First-principles data

formula  symmetry  system  measured  theory  remark  result
TiWO5  Pmc21  +2% biaxial strain in the (001) plane, other dimensions held  -  PBE  -  calculated band gap 2.09 eV
Cs3Sb  Fm-3m  at 2 GPa  -  r2SCAN+D3(BJ)-ATM  -  static permittivity 13.5
Ni2AgAl  Fm-3m  on the lattice of Ni2GaAl  -  PBEsol+SOC  -  density of states within about 0.2 eV of the Fermi level 0.539 states/eV per atom; mean Fermi velocity 5.397 10⁵ m/s; largest spin moment on one atom 0.000 μB
InBNSb  Pmm2  -  -  PET-MAD-S 1.6 (machine-learned potential)  -  energy of formation -0.01 eV/atom
LiInO2  P4/nmm  -  -  PBE+D3(BJ)  doubtful  static permittivity 49.4
KSc2AgO4  C2/m  +3% uniaxial strain along [100]  -  PBEsol  -  longest distance from Ag to its first shell of neighbours 2.188 Å; mean transverse strain -0.602 %
Pt5PdGe2Si  Amm2  -  -  PBEsol  -  density of states within about 0.2 eV of the Fermi level 0.220 states/eV per atom
Rb4MgCo3F12  Im-3m  -  -  PBE+U  -  volume 14.4 Å³/atom
Cs5RbI6  P-3m1  -  -  PBEsol  -  lowest optical phonon at the zone centre (negative if imaginary) 17.98 cm⁻¹; mean electronic relative permittivity 2.877
WN  P6_3mc  +1.5% biaxial strain in the (0001) plane  -  PBEsol  -  strain normal to the (0001) plane -1.077 %
Ga2AlPAs2  P3m1  -2.4% uniaxial strain along [0001]  -  GLLB-SC  -  calculated smallest direct gap 1.415 eV
Ge3Si3N8  C2  -1% biaxial strain in the (010) plane  -  PET-OMat-S (machine-learned potential)  -  energy relative to the unstrained cell 2.056 meV/atom; mean in-plane stress, positive in tension -3.120 GPa
InGa3S4  P3m1  +1.5% uniaxial strain along [1-100]  -  GLLB-SC  -  calculated smallest direct gap 1.998 eV
α-Bi2Pd  C2/m  started as P-1  -  PBE  doubtful: it includes the strain energy of another functional's geometry  energy of formation -0.21 eV/atom
9R-BaMnO3  -  -  -  PBEsol  not the ground state  energy of formation -2.36 eV/atom
Na3Ag2Cl5  C2/m  -  -  PBE  -  mean electron mass 0.38 m_e
NbSnSSe3  -  2D sheet, on the lattice of VSnSSe3  -  PBE  -  mean distance to the nearest neighbour 2.552 Å; height between the outermost atoms 3.289 Å; mean distance from the Nb site to its 6 nearest neighbours 2.591 Å
Na4RuIrO6  C2  -  -  WC  -  largest spin moment on one atom 1.167 μB
Sc4AlN5  I4/mmm  -  -  PBE  -  elastic constant C44 172.8 GPa; Poisson's ratio (Hill average) 0.193; longitudinal speed of sound in a polycrystal 9.870 km/s; transverse speed of sound in a polycrystal 6.090 km/s; elastic Debye temperature 899.9 K
RbBi  P4/mmm  -  -  PET-OMat-S (machine-learned potential)  -  volume 37.9 Å³/atom
Li2RhInO4  P-3m1  -  -  r2SCAN  -  volume 12.7 Å³/atom
rhombohedral NaNbO3  R3c  -  NaNbO3 (Pbcm): band gap 3.4 eV (approximate typical value)  LDA  -  calculated band gap 2.85 eV
CrIr3  Pm-3m  -  -  r2SCAN  -  lowest optical phonon at the zone centre (negative if imaginary) 126.3 cm⁻¹
GaAlN2  P3m1  +1.5% biaxial strain in the (11-20) plane  -  HSE06@PBE  -  calculated band gap 3.68 eV